{"formula": "pristine m-ZrO₂(1̄11)", "case": "ordered monolayer of the alcohol C8H18O (R-OH → RO* + H*, R = octyl, H* on a surface anion)", "xc": "optB88-vdW on rev-vdW-DF2 geometries", "remark": "not checked against measurements; a small difference, which magnifies errors; at one density or more, protons moved, so the layer isn't quite the equation's product", "reaction energy per additional molecule as coverage goes from 2.25 to 4.51 nm⁻² (negative if favourable) [eV]": -1.9}
{"formula": "(111) face of bare rhodium", "case": "ordered monolayer of the carboxylic acid C12H25NO2 (R-COOH → RCOO* + ½ H2, R = 11-aminoundecyl), surface density 5.36 molecules per nm², 1 in each cell", "xc": "BEEF-vdW on rev-vdW-DF2 geometries", "remark": "this kind of calculation missed its lab check; such changes were mostly too negative", "work function difference (coated minus uncoated) [eV]": -1.90}
{"formula": "2H-MoS₂", "case": "Se–H complex (Se(S)–Hᵢ), 2H polytype, at the measured lattice, charge 0, C1 symmetry, local vibrational mode: the 3rd highest of 3, a bend or wag of H across its bond to S", "xc": "RPBE", "ν_harm [cm-1]": 486}
{"formula": "MoN", "sg": "Pnma", "case": "P at a vacancy trap on the Mo sublattice, P coordinated by 3 N", "xc": "r2SCAN", "P Bader charge [e]": 1.80, "QTAIM atomic basin volume of P [Å^3]": 8.5}
{"formula": "alpha-Al₂O₃", "case": "Ag replacing Al, charge 0, spin 1, about C3 symmetry, nucleus: Ag with 6 O at 2.04 to 2.13 Å, part of the defect and with the most spin", "xc": "PBEsol on HSE06 geometries", "remark": "transition-metal guests' couplings missed their lab check; the orbital term is left out, and may be large", "anisotropic ¹⁰⁷Ag hyperfine constant b (A∥ = a + 2b) [MHz]": 1.39}
{"formula": "amorphous In-Zn oxide (In:Zn = 2:1)", "case": "O atom (bonded to 2 In and 2 Zn; to 1 In and 2 Zn without the defect; 2.82 Å from the defect) at an O vacancy holding one H (charge -1; as H on metal; the missing O was bonded to 2 In and 1 Zn; nearest metals In at 1.4 Å, In at 2.0 Å, Zn at 3.1 Å, Zn at 3.2 Å and In at 3.7 Å)", "xc": "LAK on r2SCAN geometries", "remark": "such values missed their lab check; a learned potential made the glass; metals trap two of the electrons, and in HSE06 such forms are almost never as stable as charge +1; includes a lasting rearrangement of the glass", "¹⁷O C_Q [MHz]": -2.26}
{"formula": "reaction H2O* + O* → 2 OH* on Si-terminated TaSi2(10-12) precovered with 11.8 O per nm²", "case": "periodic surface cell of 1.53 square nanometres", "xc": "harmonic transition-state theory on RPBE//rev-vdW-DF2", "remark": "the surface itself rearranges; the layer rearranges into a lower form than its reference; the layer has a lower arrangement that the search missed; the barrier may be too low, as DFT didn't follow the whole path", "log10 of the forward rate constant in s⁻¹ at 200 °C, per site at unit coverages": 5.5, "log10 of the forward rate constant in s⁻¹ at 300 °C, per site at unit coverages": 6.7, "log10 of the forward rate constant in s⁻¹ at 400 °C, per site at unit coverages": 7.6, "base-10 logarithm of the per-site reverse rate constant in s⁻¹ at 300 °C and unit coverages": -8.4}
{"formula": "zinc-blende ZnTe", "case": "Al–vacancy complex (Al(Zn)–Vac(Te)), charge +1, Cs symmetry, local vibrational mode: the 3rd highest of 4", "xc": "HSE06 at r2SCAN's lattice", "remark": "the structure may be metastable in r2SCAN", "harmonic mode frequency ω (64-site supercell, Brillouin zone sampled at one point) [cm-1]": 239}
{"formula": "HF-induced Si–Si bond scission in the silicon model cluster Si(SiH₃)(OH)₂–SiH₃ in the aqueous phase", "case": "no explicit water beyond the model, etchant concentration 1 mol·L⁻¹, direct mechanism, no adduct formed", "xc": "LC-ωPBE-D3(BJ)/SMD//B3LYP-D4", "remark": "this method missed its lab check", "ΔG‡(25 °C, largest rise from reactants or any earlier minimum) [kJ/mol]": 157.1, "log10 of the Eyring rate constant per bond (s⁻¹) at 25 °C and 1 M etchant": -14.7}
{"formula": "wurtzite GaN", "case": "Fe–Mg complex (Fe(Ga)–Mg(Ga)), charge -1, spin 5/2, about Cs symmetry, nucleus: Ga with 4 N at 1.91 to 1.96 Å, 3.21 Å from the atom with the most spin, mean of 2 alike", "xc": "r2SCAN on HSE06 geometries", "⁶⁹Ga quadrupole coupling constant [MHz]": -10.7, "local spin population from Voronoi analysis [electrons]": 0.010}
{"formula": "4H-SiC", "case": "Mg–C complex (Mg(Si)–Cᵢ), 4H polytype, charge +1, spin 1/2, on the quasi-cubic site of Si, about Cs symmetry, nucleus: C with 4 Si at 1.87 to 1.90 Å, 4.27 Å from the atom with the most spin, mean of 2 alike", "xc": "HSE06", "smallest-magnitude principal value of the ¹³C hyperfine tensor [MHz]": 9.44, "intermediate-magnitude principal value of the ¹³C hyperfine tensor [MHz]": 9.52, "A(¹³C) principal value (largest in magnitude) [MHz]": 14.6, "core-polarization contribution to the ¹³C isotropic hyperfine coupling constant [MHz]": -1.53}
{"formula": "amorphous SiBCN with 8% H (modelled as Si28B24N54C8H10)", "case": "one NO molecule, at one cell's bottleneck, in a ring of 8 Si, 3 B and 11 N atoms, centred 1.95 Å from the nearest atom of the undisturbed glass, closest contact O to H 2.00 Å", "xc": "PBE0-D3(BJ) on r2SCAN+rVV10 geometries", "remark": "not checked against measurements; the glass is a bond-switching model; the search can miss sites where the gas takes an electron or reacts; for the intact gas, which may also react with the glass; counted from a lower form of the glass", "diffusion barrier (highest point on the lowest-barrier path through the glass, relative to the lowest-energy site) [eV]": 1.16}
{"formula": "amorphous gallium zinc oxide with an atomic Ga:Zn ratio of 1:5", "case": "O atom (bonded to 4 Zn; 2.93 Å from the defect) at an O vacancy (charge +2; the missing O was bonded to 4 Zn; nearest metals Zn at 2.1 Å, Zn at 2.6 Å, Zn at 2.7 Å, Zn at 2.8 Å and Zn at 3.4 Å)", "xc": "r2SCAN", "remark": "such values missed their lab check; a learned potential made the glass", "¹⁷O C_Q [MHz]": -2.39, "quadrupole asymmetry parameter η": 0.89}
{"formula": "the reaction Ti(N(CH3)2)3Cp(g) + 2 H2(g) + 2 SiH4(g) → TiSi2(s) + 3 HCN(g) + 8 CH4(g)", "xc": "RPBE//rev-vdW-DF2", "remark": "this method missed its lab check, putting depositions too far uphill", "reaction energy from total electronic energies [eV]": -3.79, "ΔG at 200 °C with each gas at 1 bar [eV]": -7.80, "ΔG at 300 °C with each gas at 1 bar [eV]": -8.69, "ΔG at 400 °C with each gas at 1 bar [eV]": -9.56}
{"formula": "transition state for diffusion of B into the Al-terminated γ-TiAl(110) surface", "case": "indices of the four-atom cell, 1.5 B atoms/nm², between its most stable site up to 2.15 Å deep and that 2.15 to 5 Å deep", "xc": "rev-vdW-DF2", "remark": "a whole plane shifted sideways, so it may depend on the slab's size", "Δr_max (host atoms) [Å]": 0.70, "energy cost of distorting the host lattice [eV]": 1.86}
{"formula": "amorphous indium zinc oxide with an atomic In:Zn ratio of 1:2", "case": "O atom (neighbours Zn at 1.94 Å (which has 4 O), Zn at 1.98 Å (4 O), Zn at 2.00 Å (4 O), In at 2.16 Å (6 O)), melt-quench model no. 3, without defects", "xc": "HSE06 ΔSCF on r2SCAN geometries", "remark": "not checked against measurements; a learned potential made the glass", "O 1s BE shift vs. mean O BE of the defect-free film [eV]": 0.43}